PtCu2Al [R-3m] by DFT (PBE) → N(E) within ~0.2 eV of E_F 0.288 states/eV per atom
Ca₂Hg₃Ge [R-3m, rhombohedral], [11-20] axis strained by +3%, remaining dimensions unchanged by DFT (PBE) → N(E) within ~0.2 eV of E_F 0.510 states/eV per atom, elastic strain energy 4.435 meV per atom, axial stress under uniaxial loading (tensile positive) 1.735 GPa
Sn₂GeC₇ [Imm2, orthorhombic] by DFT (PBEsol) → N(E) within ~0.2 eV of E_F 0.136 states/eV per atom
Ga₃Li [Pm-3m, cubic], keeping the Ga₃Ge lattice by DFT (PBE) (remark: doubtful) → N(E) within ~0.2 eV of E_F 0.454 states/eV per atom, mean Fermi velocity ⟨v_F⟩ 10.15 10⁵ m/s
NiAs-type NiBi [P6₃/mmc, hexagonal], [0001] axis strained by +2%, remaining dimensions unchanged by DFT (PBEsol) → N(E) within ~0.2 eV of E_F 0.649 states/eV per atom, mean Fermi velocity ⟨v_F⟩ 6.205 10⁵ m/s, elastic strain energy 3.478 meV per atom, axial stress under uniaxial loading (tensile positive) 2.854 GPa
HfTi3CN [Amm2], -1% uniaxial strain along [100] by DFT (PBEsol) → N(E) within ~0.2 eV of E_F 0.561 states/eV per atom, elastic strain energy 1.621 meV per atom, axial stress under uniaxial loading (tensile positive) -3.660 GPa
Nb₃V₃Ru₂ [R3m, rhombohedral] by revPBE → N(E) within ~0.2 eV of E_F 0.664 states/eV per atom
VMoS3Se [P3m1], on the lattice of NbMoS3Se by PBE+D3(BJ) → N(E) within ~0.2 eV of E_F 0.222 states/eV per atom, spin polarization around the Fermi energy -45.67 %, maximum atom-resolved spin moment 0.775 Bohr magnetons